Simulation summary

Mo(110), with half a layer of O in threefold hollows (2×1), surface Mo atom (bonded to O and 10 Mo, and to C of the adsorbate; 1.0 Å below the adsorbate-free surface's top heavy atom) beside intact adsorbed W(CO)6, coverage 0.89 per nm² by PBEsol ΔSCF on r2SCAN+rVV10 geometries (remark: its lab check passed, but had no case like this; at best metastable, as a reacted form is lower) -> Mo 3d5/2 core-level binding energy relative to E_F (calibrated against one experimental peak) 227.96 eV, ΔE_B(Mo 3d5/2) relative to the substrate line 0.06 eV